First-principles data

Calculations on dicarbonyl(methylcyclopentadienyl)(nitrosyl)molybdenum adsorbed on pristine Co(0001) (slab cell with a surface area of 0.84 nm²) with RPBE//r2SCAN+rVV10 (remark: not checked against measurements) yield a molecular adsorption energy, E(surface + molecule) − E(surface) − E(molecule) of -0.34 eV.
With r2SCAN+rVV10, we obtain for tetraisopropoxohafnium adsorbed on pristine Cu(111) (slab cell with a surface area of 1.48 nm²) a molecular adsorption energy, E(surface + molecule) − E(surface) − E(molecule) of -1.99 eV.
With rev-vdW-DF2//r2SCAN+rVV10, we obtain for MoCl5 adsorbed on a full inhibitor layer of bis(dimethylamino)dimethylsilane (bound by SiMe2(NMe2)2 + H* → SiC4H12N* + C2H7N; 2.1 per nm²), less one molecule per cell, on amorphous SiO2 with 4.1 OH per 100 Å² of surface (slab cell with a surface area of 1.45 nm²) (remark: not checked against measurements; a better pose may have been missed; one patch of a glass that a learned potential made; the reference layer relaxed to a lower form; the slab has a lower form) a molecular adsorption energy, E(surface + molecule) − E(surface) − E(molecule) of -0.68 eV.
Calculations on (cyclopentadienyl)tris(dimethylamido)hafnium adsorbed on a full inhibitor layer of hexanethiol (bound by HexSH + OH* → C6H13S* + H2O; 4.2 per nm²), less one molecule per cell, on amorphous HfO2 with 6.7 OH per 100 Å² of surface (slab cell with a surface area of 1.19 nm²) with optB88-vdW//r2SCAN+rVV10 (remark: not checked against measurements; one patch of a glass that a learned potential made; the reference layer relaxed to a lower form) yield a molecular adsorption energy, E(surface + molecule) − E(surface) − E(molecule) of -1.26 eV.
Calculations on bis(ethylbenzene)molybdenum adsorbed on a full inhibitor layer of acetylacetone (enol) (bound by Hacac → C5H7O2* + ½ H2; 3.3 per nm²), less one molecule per cell, on bare Mo(110) (1.54 nm² cell) with r2SCAN+rVV10 (remark: not checked against measurements) yield a molecular adsorption energy, E(surface + molecule) − E(surface) − E(molecule) of -0.94 eV.
Calculations on MoO2Cl2 adsorbed on a full inhibitor layer of butylamine (bound by BuNH2 + OH* → C4H10N* + H2O; 3.6 per nm²), less one molecule per cell, on amorphous Al2O3 with 7.2 OH per nm² (1.11 nm² cell) with r2SCAN+rVV10 (remark: not checked against measurements; one patch of a glass that a learned potential made; the slab has a lower form) yield a molecular adsorption energy, E(surface + molecule) − E(surface) − E(molecule) of -1.35 eV.
Calculations on tetrakis(dimethylamido)hafnium adsorbed on a full inhibitor layer of methanethiol (bound by MeSH → CH3S* + ½ H2; 6.3 per nm²), less one molecule per cell, on pristine Ru(0001) (slab cell with a surface area of 1.57 nm²) with optB88-vdW//r2SCAN+rVV10 (remark: not checked against measurements; the inhibitors move aside, over an unknown barrier) yield a molecular adsorption energy, E(surface + molecule) − E(surface) − E(molecule) of -0.55 eV.
With rev-vdW-DF2//r2SCAN+rVV10, we obtain for RuO4 adsorbed on a full inhibitor layer of benzotriazole (bound by benzotriazole → C6H4N3* + ½ H2; 5.0 per nm²), less one molecule per cell, on clean TiN(100) (slab cell with a surface area of 1.78 nm²) (remark: not checked against measurements; it binds more strongly between the inhibitors; the adsorbed precursor is ionized, so this holds only at about one per cell) a molecular adsorption energy, E(surface + molecule) − E(surface) − E(molecule) of -0.53 eV.
Calculations on tricarbonyl(trimethylenemethane)ruthenium adsorbed on a full inhibitor layer of aniline (bound by aniline + OH* → C6H6N* + H2O; 4.2 per nm²), less one molecule per cell, on Cu2O(100) with 5.6×10¹⁴ cm⁻² bridging OH (copper native oxide model) (slab cell with a surface area of 1.43 nm²) with HSE06-D3(BJ)//r2SCAN+rVV10 (remark: not checked against measurements) yield a molecular adsorption energy, E(surface + molecule) − E(surface) − E(molecule) of -0.67 eV.
Calculations on H2 adsorbed on a full inhibitor layer of trichloro(propyl)silane (bound by Si(nPr)Cl3 + H* → SiC3H7Cl2* + HCl; 2.6 per nm²) on a-Si3N4 slab terminated by NH2 (4.3 nm⁻²) and NH (4.3 nm⁻²) (slab cell with a surface area of 1.16 nm²) with optB88-vdW//r2SCAN+rVV10 (remark: r2SCAN+rVV10 missed its lab check on layers' densities and losses; one patch of a glass that a learned potential made; the slab has a lower form) yield a molecular adsorption energy, E(surface + molecule) − E(surface) − E(molecule) of -0.08 eV.
Calculations on MoCl5 adsorbed on a full inhibitor layer of butylphosphonic acid (bound by BuPO3H2 → PC4H10O3* + ½ H2; 5.4 per nm²), less one molecule per cell, on pristine W(110) (slab cell with a surface area of 1.48 nm²) with r2SCAN+rVV10 (remark: not checked against measurements; the adsorbed precursor is ionized, so this holds only at about one per cell; the reference layer relaxed to a lower form) yield a molecular adsorption energy, E(surface + molecule) − E(surface) − E(molecule) of -2.66 eV.
With rev-vdW-DF2//r2SCAN+rVV10, we obtain for H2 adsorbed on a full inhibitor layer of bis(dimethylamino)dimethylsilane (bound by SiMe2(NMe2)2 + H* → SiC4H12N* + C2H7N; 2.3 per nm²) on hydroxylated m-ZrO2(-111) slab carrying 4.5 bridging OH per nm² (slab cell with a surface area of 1.33 nm²) (remark: r2SCAN+rVV10 missed its lab check on layers' densities and losses) a molecular adsorption energy, E(surface + molecule) − E(surface) − E(molecule) of -0.08 eV.
Calculations on tricarbonyl(trimethylenemethane)ruthenium adsorbed on a full inhibitor layer of butanethiol (bound by BuSH + OH* → C4H9S* + H2O; 5.2 per nm²) on amorphous InGaZnO4 with 6.9 OH per 100 Å² of surface (slab cell with a surface area of 1.16 nm²) with optB88-vdW//r2SCAN+rVV10 (remark: not checked against measurements; one patch of a glass that a learned potential made; the slab has a lower form) yield a molecular adsorption energy, E(surface + molecule) − E(surface) − E(molecule) of -0.74 eV.
Calculations on tetrakis(dimethylamido)hafnium adsorbed on bare NiAl(110) (0.92 nm² cell) with rev-vdW-DF2//r2SCAN+rVV10 (remark: not checked against measurements; crowded by its periodic images) yield a molecular adsorption energy, E(surface + molecule) − E(surface) − E(molecule) of -2.14 eV.
With r2SCAN+rVV10, we obtain for tris(acetylacetonato)ruthenium adsorbed on a-MoO3 surface (4.1 OH nm⁻²) representing the native oxide of molybdenum (slab cell with a surface area of 1.46 nm²) (remark: not checked against measurements; an electron probably moves on adsorption; one patch of a glass that a learned potential made; the adsorbed molecule is an ion) a molecular adsorption energy, E(surface + molecule) − E(surface) − E(molecule) of -1.81 eV.
With HSE06-D3(BJ)//r2SCAN+rVV10, we obtain for bis(ethylcyclopentadienyl)ruthenium adsorbed on a full inhibitor layer of butanethiol (bound by BuSH + OH* → C4H9S* + H2O; 2.7 per nm²) on amorphous TiO2 with 4.1 OH per 100 Å² of surface (slab cell with a surface area of 1.46 nm²) (remark: not checked against measurements; one patch of a glass that a learned potential made) a molecular adsorption energy, E(surface + molecule) − E(surface) − E(molecule) of -0.93 eV.
Calculations on tricarbonyl(trimethylenemethane)ruthenium adsorbed on a full inhibitor layer of butylphosphonic acid (bound by BuPO3H2 + OH* → PC4H10O3* + H2O; 1.4 per nm²), less one molecule per cell, on W native oxide, modeled as a-WO3 with 4.1 OH/nm² (slab cell with a surface area of 1.46 nm²) with r2SCAN+rVV10 (remark: not checked against measurements; one patch of a glass that a learned potential made) yield a molecular adsorption energy, E(surface + molecule) − E(surface) − E(molecule) of -0.75 eV.
Calculations on (ethylcyclopentadienyl)(pyrrolyl)ruthenium adsorbed on bare TiSi2(001) in the C54 phase (slab cell with a surface area of 1.57 nm²) with RPBE//r2SCAN+rVV10 (remark: not checked against measurements; the adsorbed molecule has a nearly broken bond; the slab has a lower form) yield a molecular adsorption energy, E(surface + molecule) − E(surface) − E(molecule) of -2.06 eV.
With HSE06-D3(BJ)//r2SCAN+rVV10, we obtain for methylsilane adsorbed on Si(110) surface with each topmost Si atom capped by one hydrogen atom (slab cell with a surface area of 1.25 nm²) (remark: not checked against measurements) a molecular adsorption energy, E(surface + molecule) − E(surface) − E(molecule) of -0.28 eV.